First-principles data

Crystal, Symmetry, Case, Functional, Isotropic ¹⁷O hyperfine coupling a [MHz], Axial ¹⁷O hyperfine coupling b (A∥ = a + 2b) [MHz], Quadrupole coupling eQVzz/h of ¹⁷O [MHz], Net spin on the atom (in its Voronoi cell) [electrons]
cubic Y₂O₃, "Ia3̄, No. 206", "N at the O position adjacent to an Y vacancy defect, charge -3, spin 1/2, on the Y site with 6 O at a mean 2.28 Å, about C1 symmetry, nucleus: O with 4 Y at 2.22 to 2.38 Å, 2.89 Å from the atom with the most spin", DD-PBE0 on HSE06 geometries, -5.40, -3.22, -0.98, 0.020